{"compound": "TiTa2Ru4Al (110) surface", "space_group": "P4/mmm, tetragonal", "system": "d_slab = 8.7 Å", "method": "HSEsol", "work function [eV]": 4.72}
{"compound": "MnPd3Ga2", "space_group": "P4/mmm", "system": "(110) surface, 8.9 Å film", "method": "PBEsol", "work function [eV]": 4.67}
{"compound": "Ga2TeS", "system": "Cd atom occupying a Ga lattice site (next to 1 Ga, 1 S and 2 Te) in a sheet, substituted fraction x = 1/16", "method": "PBEsol", "remark": "doubtful", "work function [eV]": 5.37}
{"compound": "La2Pd2Cu (100) surface", "space_group": "Immm, orthorhombic", "system": "d_slab = 9.1 Å", "method": "r2SCAN", "work function [eV]": 2.94}
{"compound": "YbNiAl (10-10) surface", "space_group": "P-62m, hexagonal", "system": "d_slab = 11.4 Å", "method": "r2SCAN+rVV10", "work function [eV]": 2.99}
{"compound": "Y4SiSe3 (100) surface", "space_group": "I4/mmm, tetragonal", "system": "d_slab = 14.3 Å", "method": "HSE06", "work function [eV]": 2.79}
{"compound": "SnTe3 (100) surface", "space_group": "P4/nmm, tetragonal", "system": "d_slab = 4.4 Å", "method": "r2SCAN", "remark": "doubtful", "work function [eV]": 4.04}
{"compound": "Y3Ir2NiAl3 (10-10) surface", "space_group": "P-62m, hexagonal", "system": "d_slab = 17.9 Å", "method": "HSE06", "work function [eV]": 3.05}